compound & method & remark & result \\
\hline
a single Ge adatom on Ru(10-10) & GGA-PBEsol & the same calculation in r2SCAN+rVV10 missed its lab check on barriers & lowest hopping diffusion barrier 0.492 eV; activation energy for adatom hopping in the second easiest direction 1.166 eV \\
isolated Au adatom on a 1T-HfSe2 monolayer & GGA-PBEsol & the same calculation in r2SCAN+rVV10 missed its lab check on barriers & lowest hopping diffusion barrier 0.268 eV \\
a single C adatom on monolayer h-BN & GGA-PBEsol & the same calculation in r2SCAN+rVV10 missed its lab check on barriers; the adatom is metastable, as it's lower once it enters or rearranges the surface; assumes that the spin changes freely along the path & lowest hopping diffusion barrier 0.440 eV \\
isolated Mn adatom on a 1T-SnS2 monolayer & r2SCAN+rVV10 & this method missed its lab check on barriers; may depend on the cell and k-mesh & lowest hopping diffusion barrier 1.114 eV \\
isolated W atom on Cu(100) precovered with 1/4 monolayer of O & r2SCAN+rVV10 & not checked against measurements; a lower site may have been missed; the adatom is metastable, as it's lower once it enters or rearranges the surface; it may sink or react before it hops; the added element's arrangement is assumed & lowest hopping diffusion barrier 0.407 eV \\
single Ga_ad on Si(111) with all top-layer Si atoms singly H-terminated & GGA-PBEsol & the same calculation in r2SCAN+rVV10 missed its lab check on barriers & lowest hopping diffusion barrier 0.125 eV \\
single platinum atom on the (100) face of gold & GGA-PBEsol & the same calculation in r2SCAN+rVV10 missed its lab check on barriers & lowest hopping diffusion barrier 1.299 eV; adatom–substrate atom exchange barrier 0.250 eV \\
single nitrogen atom on the (211) face of molybdenum & r2SCAN+rVV10 & this method missed its lab check on barriers; the slab's magnetism may be an artefact & lowest hopping diffusion barrier 0.655 eV \\
W adatom (single) on W(110), top layer W_3Cr in composition & RPBE & not checked against measurements; the slab's magnetism may be an artefact; the added element's arrangement is assumed & lowest hopping diffusion barrier 1.386 eV \\
lone tantalum adatom on monolayer WS2 & rev-vdW-DF2 & the same calculation in r2SCAN+rVV10 missed its lab check on barriers; a closer site of lower spin may have been missed; the adatom is metastable, as it's lower once it enters or rearranges the surface & lowest hopping diffusion barrier 0.761 eV \\
lone Ni atom adsorbed on Al(111) with both in-plane lattice constants expanded by 1.5% & GGA-PBEsol & not checked against measurements & lowest hopping diffusion barrier 0.128 eV; adatom–substrate atom exchange barrier 0.046 eV \\
isolated Cu adatom on a 1T-ZrS2 monolayer & HSE06//r2SCAN+rVV10 & the same calculation in r2SCAN+rVV10 missed its lab check on barriers; the program warned about an electronic state; may depend on the cell and k-mesh & lowest hopping diffusion barrier 0.433 eV \\
F₁ on bare wurtzite ZnO(10-10) & GGA-PBEsol & the same calculation in r2SCAN+rVV10 missed its lab check on barriers & lowest hopping diffusion barrier 0.316 eV; activation energy for adatom hopping in the second easiest direction 1.724 eV \\
isolated V adatom on the bare InP(110) surface & HSE06//r2SCAN+rVV10 & the same calculation in r2SCAN+rVV10 missed its lab check on barriers; the adatom is metastable, as it's lower once it enters or rearranges the surface; it may sink or react before it hops; it lies within the top layers, so is no ordinary adatom; functionals disagree on its spin & lowest hopping diffusion barrier 0.435 eV \\
a single Mg adatom on Pd(100) & RPBE & the same calculation in r2SCAN+rVV10 missed its lab check on barriers; the slab's magnetism may be an artefact & lowest hopping diffusion barrier 0.614 eV; adatom–substrate atom exchange barrier 0.813 eV \\
a single Ru adatom on monolayer WSe2 under 3% of biaxial tension & r2SCAN+rVV10 & this method missed its lab check on barriers & lowest hopping diffusion barrier 1.040 eV \\